DFT results

crystal  system  method  remark  result
amorphous Ta2O5 with 4.7 OH/nm²  HfCl4 adsorbed on a full inhibitor layer of acetylacetone (enol) (bound by Hacac + OH* → C5H7O2* + H2O; 3.1 per nm²), in-plane cell area 1.27 nm²  transition-state theory on ωB97M-V//r2SCAN+rVV10  not checked against measurements; one patch of a glass that a learned potential made; the slab has a lower form; with estimated vibrations  Arrhenius activation energy of molecular desorption (250 °C) 2.01 eV; log10 of the rate constant of molecular desorption in s⁻¹ (150 °C) -6.1; log10 of the rate constant of molecular desorption in s⁻¹ (250 °C) -1.5; log10 of the rate constant of molecular desorption in s⁻¹ (350 °C) 1.6
Ru (0001), bare  (1-ethyl-1,4-cyclohexadiene)(ethylbenzene)ruthenium adsorbed on a full inhibitor layer of pyridine (bound by pyridine → pyridine*; 2.5 per nm²), in-plane cell area 1.57 nm²  transition-state theory on optB88-vdW//r2SCAN+rVV10  not checked against measurements; with estimated vibrations  Arrhenius activation energy of molecular desorption (250 °C) 1.10 eV; log10 of the rate constant of molecular desorption in s⁻¹ (150 °C) 6.0; log10 of the rate constant of molecular desorption in s⁻¹ (250 °C) 8.5; log10 of the rate constant of molecular desorption in s⁻¹ (350 °C) 10.2
W (110), bare  isopropoxodimethylaluminium adsorbed on a full inhibitor layer of acetic acid (bound by AcOH → C2H3O2* + ½ H2; 7.4 per nm²), in-plane cell area 1.48 nm²  transition-state theory on optB88-vdW//r2SCAN+rVV10  not checked against measurements; with estimated vibrations  Arrhenius activation energy of molecular desorption (250 °C) 1.50 eV; log10 of the rate constant of molecular desorption in s⁻¹ (150 °C) 2.0; log10 of the rate constant of molecular desorption in s⁻¹ (250 °C) 5.4; log10 of the rate constant of molecular desorption in s⁻¹ (350 °C) 7.7
amorphous TiO2 with 4.1 OH/nm²  H2 adsorbed on a full inhibitor layer of acetylacetone (enol) (bound by Hacac + OH* → C5H7O2* + H2O; 2.0 per nm²), in-plane cell area 1.46 nm²  transition-state theory on optB88-vdW//r2SCAN+rVV10  r2SCAN+rVV10 missed its lab check on layers' densities and losses; one patch of a glass that a learned potential made  Arrhenius activation energy of molecular desorption (250 °C) 0.07 eV; log10 of the rate constant of molecular desorption in s⁻¹ (150 °C) 12.4; log10 of the rate constant of molecular desorption in s⁻¹ (250 °C) 12.6; log10 of the rate constant of molecular desorption in s⁻¹ (350 °C) 12.7; log10 of the rate constant of molecular desorption in s⁻¹ (450 °C) 12.8
dried amorphous SiO2, with strained, exposed Si and 1.4 free OH per nm²  SiCl4 adsorbed, 1.45 nm² cell  transition-state theory on optB88-vdW//r2SCAN+rVV10  not checked against measurements; one patch of a glass that a learned potential made; the slab has a lower form  Arrhenius activation energy of molecular desorption (250 °C) 0.62 eV; log10 of the rate constant of molecular desorption in s⁻¹ (150 °C) 8.5; log10 of the rate constant of molecular desorption in s⁻¹ (250 °C) 9.9; log10 of the rate constant of molecular desorption in s⁻¹ (350 °C) 10.9; log10 of the rate constant of molecular desorption in s⁻¹ (450 °C) 11.5
bare Mo(110)  MoCl5 adsorbed on a full inhibitor layer of butylamine (bound by BuNH2 → C4H10N* + ½ H2; 5.9 per nm²), 1.54 nm² cell  transition-state theory on rev-vdW-DF2//r2SCAN+rVV10  not checked against measurements; each molecule is taken to wait as the bound ion; it binds more strongly between the inhibitors; the adsorbed precursor is ionized, so this holds only at about one per cell; with estimated vibrations  Arrhenius activation energy of molecular desorption (400 °C) 1.18 eV; log10 of the rate constant of molecular desorption in s⁻¹ (250 °C) 5.5; log10 of the rate constant of molecular desorption in s⁻¹ (400 °C) 8.0; log10 of the rate constant of molecular desorption in s⁻¹ (550 °C) 9.6
amorphous Si3N4 with 4.3 NH2 and 4.3 NH per nm²  (1-ethyl-1,4-cyclohexadiene)(ethylbenzene)ruthenium adsorbed on a full inhibitor layer of acetylacetone (enol) (bound by Hacac + NH2* → C5H7O2* + NH3; 3.4 per nm²), 1.16 nm² cell  transition-state theory on HSE06-D3(BJ)//r2SCAN+rVV10  not checked against measurements; crowded by its periodic images; one patch of a glass that a learned potential made; the slab has a lower form; with estimated vibrations  Arrhenius activation energy of molecular desorption (250 °C) 0.82 eV; log10 of the rate constant of molecular desorption in s⁻¹ (150 °C) 9.3; log10 of the rate constant of molecular desorption in s⁻¹ (250 °C) 11.2; log10 of the rate constant of molecular desorption in s⁻¹ (350 °C) 12.5
TiN (100), bare  MoF6 adsorbed on a full inhibitor layer of 3-hexyne (bound by hexyne → C6H9* + ½ H2; 2.8 per nm²), less one molecule per cell,, in-plane cell area 1.78 nm²  transition-state theory on r2SCAN+rVV10  not checked against measurements; its electronic state is in doubt; with estimated vibrations  Arrhenius activation energy of molecular desorption (400 °C) 4.89 eV; log10 of the prefactor of molecular desorption in s⁻¹ (400 °C) 17.8; log10 of the rate constant of molecular desorption in s⁻¹ (250 °C) -29.4; log10 of the rate constant of molecular desorption in s⁻¹ (400 °C) -18.8; log10 of the rate constant of molecular desorption in s⁻¹ (550 °C) -12.2
amorphous HfO2 with 6.7 OH/nm²  bis(cyclopentadienyl)dimethylhafnium adsorbed on a full inhibitor layer of trimethoxy(propyl)silane (bound by Si(nPr)(OMe)3 + H* → SiC5H13O2* + CH4O; 2.5 per nm²), less one molecule per cell,, in-plane cell area 1.19 nm²  transition-state theory on HSE06-D3(BJ)//r2SCAN+rVV10  not checked against measurements; one patch of a glass that a learned potential made; with estimated vibrations  Arrhenius activation energy of molecular desorption (250 °C) 1.03 eV; log10 of the rate constant of molecular desorption in s⁻¹ (150 °C) 5.5; log10 of the rate constant of molecular desorption in s⁻¹ (250 °C) 7.8; log10 of the rate constant of molecular desorption in s⁻¹ (350 °C) 9.4
amorphous Al2O3 with 7.2 OH/nm²  1-hexyne adsorbed, in-plane cell area 1.11 nm²  transition-state theory on optB88-vdW//r2SCAN+rVV10  not checked against measurements; includes a surface proton's move; one patch of a glass that a learned potential made; the slab has a lower form  Arrhenius activation energy of molecular desorption (250 °C) 0.86 eV; log10 of the rate constant of molecular desorption in s⁻¹ (150 °C) 6.9; log10 of the rate constant of molecular desorption in s⁻¹ (250 °C) 8.8; log10 of the rate constant of molecular desorption in s⁻¹ (350 °C) 10.2; log10 of the rate constant of molecular desorption in s⁻¹ (450 °C) 11.1
AlN(0001) with every outermost Al atom capped, 75% by NH2 and 25% by NH3  bis(cyclopentadienyl)dihydridomolybdenum adsorbed, in-plane cell area 1.00 nm²  transition-state theory on ωB97M-V//r2SCAN+rVV10  not checked against measurements; the polar slab has an unscreened field  Arrhenius activation energy of molecular desorption (250 °C) 0.71 eV; log10 of the rate constant of molecular desorption in s⁻¹ (150 °C) 8.5; log10 of the rate constant of molecular desorption in s⁻¹ (250 °C) 10.1; log10 of the rate constant of molecular desorption in s⁻¹ (350 °C) 11.2; log10 of the rate constant of molecular desorption in s⁻¹ (450 °C) 11.9
bare Cu(111)  (cyclopentadienyl)tris(dimethylamido)hafnium adsorbed on a full inhibitor layer of trichloro(propyl)silane (bound by Si(nPr)Cl3 → SiC3H7Cl2* + Cl*; 2.0 per nm²), 1.48 nm² cell  transition-state theory on optB88-vdW//r2SCAN+rVV10  not checked against measurements; with estimated vibrations  Arrhenius activation energy of molecular desorption (250 °C) 0.95 eV; log10 of the rate constant of molecular desorption in s⁻¹ (150 °C) 7.8; log10 of the rate constant of molecular desorption in s⁻¹ (250 °C) 10.0; log10 of the rate constant of molecular desorption in s⁻¹ (350 °C) 11.4
bare C54-TiSi2(001)  butanethiol adsorbed, 1.57 nm² cell  transition-state theory on optB88-vdW//r2SCAN+rVV10  not checked against measurements; the slab has a lower form  Arrhenius activation energy of molecular desorption (250 °C) 1.34 eV; log10 of the rate constant of molecular desorption in s⁻¹ (150 °C) 1.9; log10 of the rate constant of molecular desorption in s⁻¹ (250 °C) 5.0; log10 of the rate constant of molecular desorption in s⁻¹ (350 °C) 7.1; log10 of the rate constant of molecular desorption in s⁻¹ (450 °C) 8.5
Si(100)(2×1) saturated with one NH2/H pair per dimer (all NH2 on one side of the row)  butanethiol adsorbed, in-plane cell area 1.18 nm²  transition-state theory on optB88-vdW//r2SCAN+rVV10  not checked against measurements  Arrhenius activation energy of molecular desorption (250 °C) 0.55 eV; log10 of the rate constant of molecular desorption in s⁻¹ (150 °C) 10.0; log10 of the rate constant of molecular desorption in s⁻¹ (250 °C) 11.2; log10 of the rate constant of molecular desorption in s⁻¹ (350 °C) 12.1; log10 of the rate constant of molecular desorption in s⁻¹ (450 °C) 12.6
m-ZrO2(-111) hydroxylated with 4.5 bridging OH nm⁻²  tetrakis(dimethylamido)hafnium adsorbed on a full inhibitor layer of bis(dimethylamino)dimethylsilane (bound by SiMe2(NMe2)2 + H* → SiC4H12N* + C2H7N; 2.3 per nm²), less one molecule per cell,, in-plane cell area 1.33 nm²  transition-state theory on r2SCAN+rVV10  not checked against measurements; with estimated vibrations  Arrhenius activation energy of molecular desorption (250 °C) 1.90 eV; log10 of the prefactor of molecular desorption in s⁻¹ (250 °C) 25.1; log10 of the rate constant of molecular desorption in s⁻¹ (150 °C) 2.5; log10 of the rate constant of molecular desorption in s⁻¹ (250 °C) 6.8; log10 of the rate constant of molecular desorption in s⁻¹ (350 °C) 9.8
Co (0001), bare  bis(cyclopentadienyl)cobalt adsorbed on a full inhibitor layer of acetylacetone (enol) (bound by Hacac → C5H7O2* + ½ H2; 2.7 per nm²), in-plane cell area 1.47 nm²  transition-state theory on rev-vdW-DF2//r2SCAN+rVV10  not checked against measurements; with estimated vibrations  Arrhenius activation energy of molecular desorption (250 °C) 0.48 eV; log10 of the rate constant of molecular desorption in s⁻¹ (150 °C) 10.8; log10 of the rate constant of molecular desorption in s⁻¹ (250 °C) 11.9; log10 of the rate constant of molecular desorption in s⁻¹ (350 °C) 12.6